According to DFT-PBEsol, rock-salt ZnO in Fm-3m (-0.8% biaxial strain in the (001) plane) has a lowest optical phonon at the zone centre (negative if imaginary) of 197.6 cm⁻¹, a mean electronic relative permittivity of 5.386, a long-wavelength refractive index (mean over directions) of 2.321 and a birefringence (extraordinary less ordinary index) of 0.001. In the lab, unstrained ZnO (P63mc) shows a refractive index of 2.1 (at 525 nm, approximate, for 500-550 nm). In the lab, unstrained ZnO (wurtzite, P63mc) shows an electronic permittivity of 3.75. In the lab, unstrained ZnO (zincite, P63mc) shows a size of the birefringence of 0.016 (at 589 nm, uniaxial positive).
At the MACE-MPA-0 (machine-learned potential) level, ordered PbHf0.5Zr0.5O3 in P4/mmm (under an applied pressure of 4 GPa) shows a lowest optical phonon at the zone centre (negative if imaginary) of -117.9 cm⁻¹.
According to DFT-r2SCAN, AlB2-type ScB2 in P6/mmm has a lowest optical phonon at the zone centre (negative if imaginary) of 417.9 cm⁻¹.
At the PET-MAD-S 1.6 (machine-learned potential) level, Sn3CSi in R3m shows a lowest optical phonon at the zone centre (negative if imaginary) of 21.81 cm⁻¹.
At the PET-OMAD-S (machine-learned potential) level, Pb2GeS2Se in P3m1 shows a lowest optical phonon at the zone centre (negative if imaginary) of 19.53 cm⁻¹.
At the PET-OMAD-S (machine-learned potential) level, Al3Si6N11 in P4bm shows a lowest optical phonon at the zone centre (negative if imaginary) of -221.1 cm⁻¹.
According to DFT-PBE, zinc silicon nitride (ZnSiN2) in R3m ((0001) in-plane biaxial strain of +1.5%, no out-of-plane cell relaxation) has a lowest optical phonon at the zone centre (negative if imaginary) of 168.1 cm⁻¹.
According to DFT-PBEsol, Zn6SeS2Te3 in P31m (-1.6% equibiaxial strain in (0001)) has a lowest optical phonon at the zone centre (negative if imaginary) of 46.36 cm⁻¹.
According to DFT-PBE, cubic cadmium(II) fluoride (+0.8% equibiaxial strain in (111)) has a lowest optical phonon at the zone centre (negative if imaginary) of 191.4 cm⁻¹, a mean electronic relative permittivity of 2.819, a long-wavelength refractive index (mean over directions) of 1.679 and a birefringence (extraordinary less ordinary index) of 0.000. As measured, unstrained CdF2 (Fm-3m) has a refractive index of 1.56 (at 589 nm, 298 K). As measured, unstrained CdF2 (fluorite, Fm-3m) has an electronic permittivity of 2.4 (80 K).
According to SevenNet-0 (machine-learned potential), half-Heusler ScNiBi in F-43m has a lowest optical phonon at the zone centre (negative if imaginary) of 139.2 cm⁻¹.
According to GFN1-xTB (tight binding), Mo2WTaS8 in P3m1 (remark: doubtful: it relaxed to a cell whose proportions differ from the given one's by over 8%) has a lowest optical phonon at the zone centre (negative if imaginary) of 13.79 cm⁻¹.
According to rVV10, ZnSnSeTe in R3m has a lowest optical phonon at the zone centre (negative if imaginary) of 30.70 cm⁻¹.
According to PET-MAD-S 1.6 (machine-learned potential), InSc2YN4 in P4mm has a lowest optical phonon at the zone centre (negative if imaginary) of 113.8 cm⁻¹.
According to PET-MAD-S 1.6 (machine-learned potential), Bi2SnMg in R3m has a lowest optical phonon at the zone centre (negative if imaginary) of 21.01 cm⁻¹.
At the SevenNet-l3i5 (machine-learned potential) level, NbLaSr2O6 in P4/mmm shows a lowest optical phonon at the zone centre (negative if imaginary) of -315.5 cm⁻¹.
At the DFT-r2SCAN level, L12 Rh3Ta in Pm-3m shows a lowest optical phonon at the zone centre (negative if imaginary) of 126.2 cm⁻¹.